DFT results

Measurements on GaP (F-43m) find a band gap of 2.25 eV (zincblende, 300 K). At the r2SCAN level, zinc-blende GaP (F-43m) shows a calculated band-gap energy of 1.85 eV.
At the SCAN level, tetragonal LaO6Pb2Ta (P4/mmm) shows a calculated E_g^dir of 0.175 eV.
At the GFN1-xTB (tight binding) level, hexagonal ordered Si0.5Ge0.5 (P63/mmc) shows a B_0 of 103 GPa.
At the PBEsol level, rhombohedral Pb7SiSn2 (R3m) shows an average DOS within approximately ±0.2 eV of the Fermi level of 0.282 states/eV per atom.
At the GFN1-xTB (tight binding) level, rock salt titanium(III) nitride (+1.5% biaxial strain in the (001) plane) shows a lowest optical phonon frequency at Γ (imaginary shown as negative) of 245.7 1/cm.
According to PBE+D3(BJ), rhombohedral ordered Cd0.5Zn0.5Se (R3m) (+4.5% biaxial strain in the (0001) plane, other dimensions held) (remark: doubtful: it includes the strain energy of another functional's geometry) has an E_strained − E_unstrained of 31.42 meV per atom.
At the LDA level, YScAlN3 (Cm) (+2% uniaxial strain along [010]) (remark: doubtful: the gap is so narrow that the bands may be inverted) shows a hole effective mass (harmonic mean over directions) of 0.417 m₀.
At the PBEsol level, rhombohedral scandium orthoaluminate (R32) (+1.5% biaxial strain in the (11-20) plane) shows an average electron effective mass of 1.66 m₀.